hexagonal V3GaC2 (P63/mmc)
functional: DFT (PBEsol)
volume: 11 Å3/atom

V6InSb (Pm-3)
functional: DFT (PBEsol)
ν_VRH: 0.415
longitudinal wave speed cL in a polycrystal: 5.345 km/s
transverse sound velocity vt of the polycrystalline aggregate: 2.032 km/s
Debye temperature derived from elastic moduli: 280.6 K

tetragonal ordered In0.2Al0.8N (I-4)
functional: DFT (r2SCAN)
effective mass of electrons: 0.28 m_0

rhombohedral Fe2Mn2Al (R-3m)
functional: PET-OMat-S (machine-learned potential)
volume: 12 Å3/atom

rhombohedral In5Al2P4As3 (R3m), +1.6% biaxial strain in the (0001) plane
functional: hybrid DFT (HSE06)
lattice parameter a: 4.213 Å
cell length c: 70.63 Å
ρ: 4.482 g/cm3
average nearest-neighbour interatomic distance: 2.518 Å
shortest bond length from As to its first coordination sphere: 2.450 Å
maximum distance from As to its first-shell neighbors: 2.648 Å

rhombohedral Ba2ScBiO6 (R-3)
functional: DFT (r2SCAN)
remark: doubtful: the cell is unstable against strain in DFT
bulk modulus B: 138 GPa

rhombohedral praseodymium orthoaluminate (R-3c)
functional: DFT (PBEsol)
ρ: 6.841 g/cm3
average nearest-neighbour interatomic distance: 1.991 Å
lattice parameter a: 5.304 Å
cell length c: 12.90 Å
avg. distance from Al to its 6 NNs: 1.888 Å
experimental value: a = 5.334, c = 12.97 Å (rhombohedral, hexagonal cell)

monoclinic Ba2SiS2Se2 (P21/m)
functional: DFT (PBEsol)
effective mass of electrons: 1.30 m_0